According to MS1, a substitutional W impurity at the Mo site in double perovskite MoCoBa₂O₆ (1 in every 4 substituted) (remark: doubtful: it includes the strain energy of another functional's geometry) has a substitutional energy of -0.72 eV.

According to r²SCAN, a substitutional As impurity at the Ta site in M-type lutetium tantalate (1 in every 4 substituted) has a substitutional energy of 5.91 eV.

According to HSE06, Ti substituting for Ir (site 1 of 2) in NbIr (Pmma) (1 in 12) has a substitutional energy of 1.44 eV.

At the SG4 level, In substituting for Y in double perovskite Ba2YSbO6 (Fm-3m) (1 in 4) shows a substitutional energy of 5.35 eV.

According to PET-OMAD-S (machine-learned potential), a substitutional Al impurity at the Si site in anticotunnite magnesium silicide (1 in every 16 substituted) has a substitutional energy of 0.91 eV.

At the HSE06 level, a substitutional Ta impurity at the Cd site in stannite SnCdCu₂Te₄ (1 in every 4 substituted) (remark: doubtful: it includes the strain energy of another functional's geometry) shows a substitutional energy of 2.49 eV.

According to PBEsol, a substitutional Se impurity at the Mo site (site 2 of 2) in beta′-molybdenum trioxide (P2₁/c) (1 in every 8 substituted) has a substitutional energy of 7.33 eV.

According to WC, a substitutional W impurity at the Bi site in magnesium bismuth oxide (MgBi₂O₆) (P4₂/mnm) (1 in every 8 substituted) has a substitutional energy of -6.46 eV.

According to LDA, a substitutional Zn impurity at the Al site (site 1 of 2) in Al₂Ga₃BAs₆ (P1) (1 in every 4 substituted) (remark: doubtful: it includes the strain energy of another functional's geometry) has a substitutional energy of 1.04 eV.

At the LDA level, a substitutional I impurity at the Te site (site 2 of 4) in cadmium mercury telluride (CdHg₂Te₃) (Pmm2) (1 in every 12 substituted) (remark: doubtful: it includes the strain energy of another functional's geometry) shows a substitutional energy of -0.10 eV.

At the r²SCAN level, Pb substituting for Bi in Fr2AgBiI6 (Fm-3m) (1 in 4) (remark: doubtful) shows a substitutional energy of -0.12 eV.

At the OFR2 level, a substitutional Cd impurity at the Pd site in PtPd₆Ag intermetallic (Fm-3m) (1 in every 24 substituted) (remark: doubtful: it includes the strain energy of another functional's geometry) shows a substitutional energy of -0.95 eV.

At the HSE06 level, a substitutional Zn impurity at the In site (11-fold site) in Cu₂In₃ intermetallic (P-3m1) (1 in every 18 substituted) (remark: doubtful: it includes the strain energy of another functional's geometry) shows a substitutional energy of -0.12 eV.

At the HSE06 level, a substitutional Cu impurity at the Pt site (12-fold site) in calcium platinum bismuth phosphide (CaPt₇Bi₂P₂) (I4/mmm) (1 in every 14 substituted) shows a substitutional energy of 0.89 eV.

At the r²SCAN level, a substitutional Ag impurity at the Zn site (site 4 of 6) in ordered Mg₀.₂₅Zn₀.₇₅S₀.₅Se₀.₅ (P3m1) (1 in every 18 substituted) shows a substitutional energy of 2.34 eV.

According to PBEsol, a substitutional Zn impurity at the Ga site in Y₅Ru₂Ga intermetallic (Fmmm) (1 in every 4 substituted) has a substitutional energy of 0.64 eV.

At the PBEsol level, a substitutional Ag impurity at the Pd site in ScPdAuCu intermetallic (I-4m2) (1 in every 8 substituted) shows a substitutional energy of 1.13 eV.

According to HSE06+D3(BJ), Ga substituting for Sn (next to 3 S and 3 Se) in Sn2GeS2Se4 (P3m1) (1 in 8) (remark: doubtful: it includes the strain energy of another functional's geometry) has a substitutional energy of 0.68 eV.

At the PBEsol level, Ag substituting for Rh (next to 3 Ir and 9 Rh) in IrRh4 (R-3m) (1 in 28) shows a substitutional energy of 1.22 eV.

At the LDA level, Zn substituting for Ni in WNiAl2 (Fm-3m) (1 in 8) (remark: doubtful: it includes the strain energy of another functional's geometry) shows a substitutional energy of 0.94 eV.

According to PET-OMAD-S (machine-learned potential), a substitutional Pb impurity at the In site (site 7 of 7) in In₇P₂As₄Sb (Cm) (1 in every 21 substituted) has a substitutional energy of 1.06 eV.

At the MACE-MPA-0 (machine-learned potential) level, a substitutional Sn impurity at the Fe site in iron aluminum silicide (Fe₂Al₃Si) (Fd-3m) (1 in every 8 substituted) shows a substitutional energy of 3.43 eV.

At the HSE06 level, a substitutional As impurity at the Se site (next to 1 Cd and 3 Zn) in ordered Cd₀.₆Zn₀.₄S₀.₄Se₀.₆ (Cm) (1 in every 9 substituted) (remark: doubtful: it includes the strain energy of another functional's geometry) shows a substitutional energy of 2.52 eV.

According to r²SCAN+SOC, As substituting for P (site 3 of 3) in SrPt4P6 (C2/c) (1 in 24) has a substitutional energy of 0.40 eV.